Simulation summary

DFT-PBEsol predicts that the Si vacancy on Si-terminated C40 TaSi2(10-10) (top atoms shifted to the lowest form found in the cut's own cell) (remark: not checked against measurements; a lower form of the defect may exist; this form of the face wouldn't be stable in equilibrium) has a 300 °C effective formation energy referred to the bulk crystal at stoichiometry of 0.15 eV.
DFT (r2SCAN) predicts that the calcium vacancy defect on the Ca-terminated (111) surface of Al2Ca (Strukturbericht C15) (topmost atoms moved to the most favorable positions found, as-cut periodicity retained) (remark: not checked against measurements; this form of the face wouldn't be stable in equilibrium) has a 300 °C effective formation energy referred to the bulk crystal at stoichiometry of 0.02 eV.
DFT-PBEsol gives the Si atom adsorbed on the Si termination of MnP-type IrSi(011) (lowest-energy termination, no surface reconstruction) (remark: not checked against measurements; the perfect crystal would probably distort at 0 K; the crystal distorts easily, so it may depend on the cell; may not be converged with the cell's size) a 300 °C effective formation energy referred to the bulk crystal at stoichiometry of 0.71 eV.
DFT-PBEsol gives the Ni vacancy on Ni/Si-terminated L12 Ni3Si(110) (ideal cut, lowest-energy termination) (remark: not checked against measurements) a 300 °C effective formation energy referred to the bulk crystal at stoichiometry of 0.50 eV.
RPBE gives the Ti vacancy on Si/Ti-terminated FeB-type TiSi(110) (ideal cut) (remark: not checked against measurements; uses lower magnetic states in which it wasn't relaxed; another, rearranged cut of this plane is lower; this ideal face wouldn't be stable in equilibrium) a 300 °C effective formation energy referred to the bulk crystal at stoichiometry of 0.29 eV.
DFT-PBEsol gives a silicon interstitial in ScSi (space group Cmcm) (remark: not checked against measurements) an effective defect formation energy in the stoichiometric compound at 300 °C of 2.95 eV.
DFT-PBEsol gives the Ni adatom on Si-terminated MnP-type NiSi(101) (top atoms shifted to the lowest form found in the cut's own cell) (remark: not checked against measurements; may depend on the cell's size; this form of the face wouldn't be stable in equilibrium) a 300 °C effective formation energy referred to the bulk crystal at stoichiometry of 0.13 eV.
DFT-PBEsol gives an isolated Al adatom on C15-structured Al2Sc(100) with Sc termination (lowest-energy termination, no surface reconstruction) (remark: not checked against measurements; this ideal face wouldn't be stable in equilibrium) a 300 °C effective formation energy referred to the bulk crystal at stoichiometry of 0.15 eV.